Calculated properties

compound; symmetry; functional; remark; result
AgAuSe; P2_1; r2SCAN+rVV10; -; "occupation n_4d per Ag atom 9.8; occupied Ag 4d band center relative to the Fermi level -4.15 eV; occupation n_5d per Au atom 9.6; occupied Au 5d band center relative to the Fermi level -3.97 eV; occupation n_4p per Se atom 4.6; occupied Se 4p band center relative to the Fermi level -3.45 eV"
CuHO5SeTl; P2_1/m; r2SCAN+U; -; E_form -0.95 eV/atom
Cu2Na3O6Sb; C2/m; r²SCAN; -; volume per atom 11.3 Å^3/atom
FeNbPtRu; Pmmm; r²SCAN; -; "Im ε_inter at ħω = 3 eV 26; Im ε_inter at ħω = 5 eV 9.3"
SrZr(PO4)2; P-3m1; r²SCAN; -; "second-order elastic constant C11 180 GPa; second-order elastic constant C12 86.6 GPa; second-order elastic constant C13 32.3 GPa; second-order elastic constant C33 97.6 GPa; second-order elastic constant C44 50.8 GPa; second-order elastic constant C14 21.2 GPa"
Cu2U3S7; P63; r²SCAN; -; U magnetic moment 1.94 Bohr magnetons
Cr2O8PbRb2; R-3m; r2SCAN shifted to the HSE06 gap; -; "n∞ 2.05; electronic contribution to the dielectric constant 4.21; real refractive index (589 nm) 2.14; optical anisotropy Δn in the long-wavelength limit 0.047; birefringence at 589 nm 0.078; Abbe value 16"
Ag2PdSr2; C2/m; r²SCAN; -; DOS(EF) 0.39 per eV per atom
ordered LaTe0.25Se0.25S0.5; P2/m; r2SCAN+rVV10; -; DOS at the Fermi level (SOC included) 0.37 per eV per atom
RhRuSe4Ti; Cm; r²SCAN; -; "second-order elastic constant C11 148 GPa; second-order elastic constant C12 72.7 GPa; second-order elastic constant C13 59.3 GPa; second-order elastic constant C22 160 GPa; second-order elastic constant C23 87.2 GPa; second-order elastic constant C33 183 GPa"
AgCu4Yb; F-43m; r²SCAN; -; "intensity reflection coefficient at 450 nm 56 %; intensity reflection coefficient at 550 nm 58 %; intensity reflection coefficient at 633 nm 59 %; intensity reflection coefficient at 650 nm 61 %"
CuMnS2; Cm; r²SCAN; -; net magnetization 0.00 μ_B/atom
AlMoSb; I4mm; r²SCAN; -; volume per atom 17.0 Å^3/atom
AuNa2; I4/mcm; r²SCAN; -; DOS at the Fermi level (SOC included) 0.30 per eV per atom
NiSbTe; P2_1/c; r²SCAN; -; "magnitude of the Sb quadrupole coupling constant 329 MHz; maximum antimony nuclear quadrupole resonance (NQR) frequency 97.8 MHz; zz component of the Te electric-field-gradient tensor in its principal axis system -11.8 ×10²¹ V/m²; Te quadrupolar asymmetry parameter ηQ 0.82"
NSc2SnTi; P4/mmm; r²SCAN; -; "distance between the nearest titanium and nitrogen atoms 2.06 Å; distance between the nearest scandium and nitrogen atoms 2.25 Å; distance between the nearest scandium and tin atoms 3.05 Å"
CrMn2O24P6Ti3; R3; r2SCAN+U; -; computed lowest direct bandgap 0.77 eV
B12H12Lu; C2/c; r²SCAN; -; E_form -0.27 eV/atom
CsK2AgO; P4/mmm; r2SCAN+rVV10; -; VB1–VB2 splitting 0.34 eV
ordered Hf0.5Ti2.5Ru2; P4/mmm; r²SCAN; -; "DOS at the Fermi level (SOC included) 0.47 per eV per atom; spin-orbit-corrected cohesive energy E_coh 6.02 eV/atom"
AsCMnNaO7; P2_1; HSE; -; computed lowest direct bandgap 3.59 eV
Na3Se6UY2; C2/m; r2SCAN+rVV10; -; "spin splitting between the valence band edges 2.07 eV; absolute difference between majority- and minority-spin CBM energies 0.18 eV"
Cu2HfMg; Fm-3m; r²SCAN; metallic, and in good metals electrons carry most of the heat; "B/G 1.98; longitudinal acoustic velocity 4.71 km/s; transverse elastic wave velocity vt 2.59 km/s; average elastic wave velocity vm 2.89 km/s; Debye temp. 344 K; minimum phonon thermal conductivity 0.88 W/m-K"
Hf4PN3; P63/mmc; HSE; -; computed E_gap 0.00 eV
BiO2SrU; I4mm; r²SCAN; -; "saturation magnetization 0.20 T; spin polarization at EF 52 %"
V2MoCr; R-3m; r²SCAN; -; "real dielectric function ε1(633 nm) 5.9; imaginary part of the dielectric function at 633 nm 32"
Ba2OsO5(OH); Cm; r²SCAN; -; volume per atom 14.5 Å^3/atom
CaGaYZn; F-43m; r²SCAN; -; "occupation n_4d per Y atom 2.3; occupied Y 4d band center relative to the Fermi level -2.02 eV; occupation n_3d per Zn atom 10; occupied Zn 3d band center relative to the Fermi level -7.46 eV; occupation n_4s per Ga atom 1.4; occupied Ga 4s band center relative to the Fermi level -6.18 eV"
AsCrLaO; P4/nmm; r²SCAN; -; "occupation n_4s per As atom 1.6; occupied As 4s band center relative to the Fermi level -10.93 eV; occupation n_4p per As atom 3.9; occupied As 4p band center relative to the Fermi level -2.88 eV; occupation n_2p per O atom 4.7; occupied O 2p band center relative to the Fermi level -3.76 eV"
Cu4MnPd; C2/m; r²SCAN; -; second-order elastic constant C46 2.1 GPa
MnO6VW; P-1; r2SCAN+U; -; "second-order elastic constant C45 -1.3 GPa; second-order elastic constant C46 -0.8 GPa; second-order elastic constant C56 -3.2 GPa"
Ca2CuP2; C2/m; r²SCAN; -; "average Bader charge of Ca 1.42 e; average Bader charge of Cu -0.11 e; average Bader charge of P -1.36 e"